Computed values

With HSE06, we obtain for AgAuSc2O4 [R-3m] a theoretical least direct gap of 2.94 eV and a theoretical band gap with spin-orbit coupling of 2.45 eV. Calculations on TlBi7In3IrTa4O28 [P1, No. 1] with HSE06 yield a theoretical least direct gap of 1.53 eV, a theoretical band gap with spin-orbit coupling of 1.23 eV, a density of 9.04 g/cm³ and an energy above competing phases of 33 meV/atom. Calculations on BaSr(O2)2 [C2/m] with r2SCAN yield a volume of 15.6 Å³ per atom. With r2SCAN, we obtain for the NbFeSn (001) surface [Pnma, No. 62] a surface energy of 1.55 J/m². Calculations on the ThCr2Si2-type YIr2Si2 (001) surface with learned potential, on a structure that it relaxed and DFT didn't yield an adsorption energy of CO by a learned potential, on a structure that it relaxed and DFT didn't of -1.38 eV. Calculations on Ra2Zr6N9 [P-31m, No. 162] with r2SCAN, harmonic yield a lowest optical phonon at Γ (negative if imaginary) by r2SCAN of 63 cm⁻¹, a highest phonon at Γ without the LO shift by r2SCAN of 586 cm⁻¹, a lowest phonon among the waves that double the cell (negative if imaginary) by r2SCAN of 33 cm⁻¹, a most imaginary phonon (negative, or 0 if there is none) by r2SCAN of 0 cm⁻¹, a top of the phonon spectrum by r2SCAN of 627 cm⁻¹ and a mean phonon frequency by r2SCAN of 321 cm⁻¹. Calculations on the (103) surface of YOsIr [Imma] with r2SCAN yield a surface energy of 2.16 J/m². Calculations on Sr2[B(OH)4](PO4) [I-4] with r2SCAN yield a net magnetic moment of 0.00 μB per atom. With r2SCAN+rVV10, we obtain for Bi4Sb3Cl21 [R3] a formation energy of -1.13 eV per atom. Calculations on the RbNbTeO6 (010) surface [Imma, No. 74] with HSE06, as a correction to r2SCAN+rVV10 yield an ionisation energy by HSE06 of 7.66 eV. With r2SCAN+U, we obtain for Ba3La7Cr7Ti3O30 [P1, No. 1] a formation energy of -3.25 eV per atom. Calculations on VGeSi [P4/nmm, No. 129] with r2SCAN yield a density of 5.79 g/cm³, an energy above competing phases of 148 meV/atom, a cohesive energy of 4.63 eV/atom and a states at Fermi level of 0.45 per eV per atom. With r2SCANh, we obtain for Bi3HfTiTa11O36 [P1, No. 1] a volume of 12.9 Å³ per atom. Calculations on Zn4Ti3Ge3O16 [R32, No. 155] with r2SCAN yield a shear modulus of 59 GPa and a Young's modulus of 157 GPa. Calculations on LiCaAs [P63/mmc] with r2SCAN+rVV10 yield a formation energy of -1.21 eV per atom. With r2SCAN+rVV10, we obtain for CsHf2GeTe2 [P63/mmc] a volume of 28.2 Å³ per atom. Calculations on the CaNi8Zn4 (100) surface [I4/mmm, No. 139] (no spin) with r2SCAN yield a work function of 4.13 eV. With r2SCAN+U, we obtain for Ni(NO3)2 [Pa-3] (remark: the magnetic order is undecided) a largest atomic moment of 1.73 μB, a magnetisation of 0.23 T and a lead of parallel spins over the best other order of 1 meV per magnetic atom. Calculations on Sr3Ni4 [P31m, No. 157] with r2SCAN+rVV10 (remark: the magnetic order is undecided) yield a largest atomic moment of 0.46 μB, a magnetisation of 0.05 T, a size of the spin polarisation at Fermi level of 34 % and a lead of parallel spins over the best other order of 1 meV per magnetic atom. With r2SCAN, we obtain for Ta3Au2C2H2 [R-3m, No. 166] a density of 15.46 g/cm³, a cohesive energy of 5.90 eV/atom and a states at Fermi level of 0.229 per eV per atom. With r2SCAN, we obtain for the BaMn2AsN (112) surface [Cmcm, No. 63] an adsorption energy of whole NH3 in r2SCAN of -0.65 eV. With r2SCAN+rVV10, we obtain for Tl2Ge3S4 [P-3m1, No. 164] (orbitals: Ge S Tl) a theoretical band gap of a free layer of 0.35 eV. Calculations on Ni3MnO4 [I4/mmm, No. 139] with r2SCANh yield a largest atomic moment of 4.14 μB, a magnetisation of 0.00 T and a lead of parallel spins over the best other order of -96 meV per magnetic atom. With r2SCAN+U, we obtain for MnF2 (manganese difluoride) [Pbca, No. 61] a net magnetic moment of 0.00 μB per atom. With r2SCAN+rVV10, for its lowest face, we obtain for Ba2Ge3Si [P-3m1, No. 164] a surface energy of 0.64 J/m² and a work function of 3.15 eV. With r2SCAN+rVV10, we obtain for the PbLa3Sb4Se4S8 (10-1) surface [P1, No. 1] a surface energy of 0.42 J/m². Calculations on UCr4C4 [I4/m] with r2SCAN yield a volume of 10.9 Å³ per atom. Calculations on the Sr5Rh6Ga6 (100) surface [Im-3m, No. 229] with r2SCAN yield a surface energy of 0.98 J/m². With r2SCAN, we obtain for Mg2P3Br [C2/c, No. 15] a net magnetic moment of 0.00 μB per atom. With r2SCAN, we obtain for the (001) surface of HfSiS4 [C2/m] an ionization potential of 6.90 eV. Calculations on the Sc4Mo12N21 (0001) surface [P-62m, No. 189] with r2SCAN yield a work function of 7.12 eV. With r2SCAN, we obtain for Ti2TaAu2B4 [P21/m, No. 11] a shear modulus of 107 GPa and a Young's modulus of 274 GPa.